DFT results

r2SCAN+rVV10 run on AgLi4I5 (I-4, tetragonal) finished: rigidity modulus = 5 GPa, E = 14 GPa
HSE06 run on ZrSnN2 (R3m) finished: net magnetization = 0.00 μ_B/atom
r2SCAN+rVV10 run on Bi4As2Se3 (P-3m1), (0001) surface finished: surface energy σ = 0.16 J/m2
r2SCAN run on Al2Os2FeTi (P-3m1, trigonal), (0001) face finished: work function Φ = 4.58 eV
r2SCAN run on LiCu3TiTe4 (P-43m) finished: theoretical density = 5.56 g cm⁻³, energy above the lowest-energy combination of other phases = -4 meV atom⁻¹, energy of cohesion = 3.55 eV atom⁻¹
r2SCAN run on TiFeSr2O6 (I4/m, tetragonal), (114) face finished: surface energy σ = 1.09 J/m2
r2SCAN run on Ti4InN5 (C2/m, monoclinic) finished: enthalpy of formation = -1.57 eV atom⁻¹
the study of a defect (r2SCAN, along one configuration coordinate) run on ordered BeSe0.75S0.25 (P6_3mc, hexagonal), As_Se center finished: defect Huang-Rhys factor S = 6.9, acceptor emission bandwidth at RT = 0.41 eV
HSE06 run on AgNbO2F2 (Cmmm) finished: computed energy band gap = 2.71 eV
PBEsol run on BiNiSr2 (Pnma, orthorhombic) (remark: the magnetic order is undecided) finished: maximum magnetic moment on an individual atom = 0.25 Bohr magnetons, μ0M = 0.03 T, absolute spin polarisation at the Fermi level = 47 %, FM stabilisation energy against the most favourable competing order = 1 meV per magnetic atom
r2SCAN run on Ti4CeC2O4 (P2/m, monoclinic) finished: volume = 11.8 Å3/atom
HSE06 run on Nd2CuO4-type PdLa2O4 finished: net magnetization = 0.00 μ_B/atom
r2SCAN+rVV10 run on Bi14GdLaTe16Se16 (P1, triclinic) finished: bulk modulus K = 31 GPa
r2SCAN run on TaTiC2 (I4_1/amd, tetragonal), (001) face finished: work function Φ = 3.71 eV
r2SCAN+rVV10 run on Be2HgTe3 (I-4m2, tetragonal) finished: bulk modulus K = 54 GPa
r2SCAN+rVV10 run on GaCu2CoSb2 (I2_12_12_1, orthorhombic) finished: rigidity modulus = 33 GPa, E = 89 GPa
RPBE run on Ni4ZnGa3Pb (P4/nmm), (001) surface, slab: large (remark: relaxed again to a volume 9% larger than its try's) finished: hydrogen adsorption energy calculated with the RPBE functional = 0.37 eV
r2SCANh run on AlOsFeNb (F-43m, cubic) finished: computed minimum vertical gap between the valence and conduction bands = 0.88 eV, computed Eg^SOC = 0.77 eV, theoretical density = 10.97 g cm⁻³, energy above the lowest-energy combination of other phases = 76 meV atom⁻¹
r2SCAN run on Ni6NbTi (Pmm2, orthorhombic) finished: bulk modulus K = 221 GPa
r2SCAN run on ScTiNi2Pt4 (I4/mmm), neutral Ni vacancy finished: net moment change per monovacancy (ΔM_vac) = -0.45 Bohr magnetons
r2SCAN run on GaCd2CuS4 (P2, monoclinic) finished: theoretical density = 4.62 g cm⁻³, energy above the lowest-energy combination of other phases = 50 meV atom⁻¹, energy of cohesion = 3.29 eV atom⁻¹
r2SCAN run on P2O5 (P4_12_12, tetragonal) finished: self-trapped hole (STH) binding energy = 0.85 eV, self-trapped hole level depth = 2.28 eV
r2SCAN run on AuPt5Ti5LuGe6 (R3m, rhombohedral) finished: rigidity modulus = 60 GPa, E = 158 GPa
the study of doping limits (r2SCAN, against HSE06's band edges) run on Mg5(HAsO4)2(AsO4)2·10H2O (P-1) finished: n-type doping limit (E_CBM − EF) = 2.22 eV